formula, space group, system, functional, remark, result
WTi3CN, Amm2, -, SOGGA, -, ΔHf -0.89 eV/atom
HfWS2Se2, C2/m, on the lattice of HfTiS2Se2, rVV10, without LO-TO splitting, highest-frequency Γ mode without LO–TO splitting 304 1/cm
Ti5W, P4/mmm, -, HSE06, -, volume 17.0 A^3/atom
CoPt2Ni, C2/m, -, PBEsol, -, electronic density of states near the Fermi level (within about 0.4 eV) 1.331 states/eV per atom; spin polarisation near the Fermi level -54.08 %; largest normal-mode wavenumber at the simulation cell's Brillouin-zone center 247.3 1/cm; maximum spin magnetic moment on a single atom 1.915 μB
rhombohedral KNbO3, R3m, -, LDA, -, calculated band gap Eg 1.93 eV
In2Ga3NAs4, R3m, +1% biaxial strain in the (0001) plane, PET-OMat-S (machine-learned potential), -, lowest ω_opt(Γ) (< 0 if imaginary) 34.30 1/cm
Mo3STe5, P3m1, -, rVV10, without LO-TO splitting, highest-frequency Γ mode without LO–TO splitting 306 1/cm
Zr2CrAu, Fm-3m, on the lattice of Zr2MoAu, HSE06, -, electronic density of states near the Fermi level (within about 0.2 eV) 0.689 states/eV per atom; spin polarisation near the Fermi level -15.13 %; maximum spin magnetic moment on a single atom 3.978 μB
InNbO4, F-43m, on the lattice of YNbO4, r²SCAN, -, εs 4.5
B2CSe, I-42d, on the lattice of B2CS, HSEsol, -, calculated smallest direct gap 1.427 eV
Cd3ZnSe2Te2, Amm2, -, HISS, -, volume 30.0 A^3/atom
LuAlNb2O8, Cm, -, PBEsol, -, volume 13.3 A^3/atom